unsupported (110) nanosheet comprising 6 cationic layers of t-HfO2 (P42/nmc), indexing cell: 3.6 × 3.6 × 5.2 Å, surface substitution: O → 2 Cl, count on each face: 1 per 26 Å² cell
functional: r2SCAN+rVV10
remark: not checked against measurements; the film left that phase as it relaxed, and what it became depends on the search; the bare film was held to its symmetry
substitution energy per O replaced with 2 Cl, relative to the clean slab, with HCl as reactant and H2O as by-product (negative if exothermic): -2.198 eV